DFT results

DFT (r2SCAN) run on Nb3Ru (Pm-3n) finished: DOS within ~0.2 eV of E_F = 0.667 states/eV per atom
DFT-PBEsol run on Rh4Pt3 (#44) finished: DOS within ~0.2 eV of E_F = 1.616 states/eV per atom
DFT (LDA) run on In2GaP2As (#71), under 10 GPa finished: DOS within ~0.2 eV of E_F = 0.473 states/eV per atom
GFN1-xTB (tight binding) run on B4N2PAs (Cm), on the lattice of B4N2PSb finished: DOS within ~0.2 eV of E_F = 0.179 states/eV per atom
MVS run on Tm3PbSi (#221) finished: DOS within ~0.2 eV of E_F = 2.964 states/eV per atom, spin polarisation in the vicinity of the Fermi level = -91.53 %, largest local magnetic moment (spin contribution) = 2.334 μ_B
hybrid DFT (HSE06) run on CuTa2W5 (#6) finished: DOS within ~0.2 eV of E_F = 0.442 states/eV per atom
DFT-PBEsol run on CaRuN3 (#63) finished: DOS within ~0.2 eV of E_F = 0.442 states/eV per atom
HSE03 run on Y4SnAsS2 (P2/m) finished: DOS within ~0.2 eV of E_F = 0.291 states/eV per atom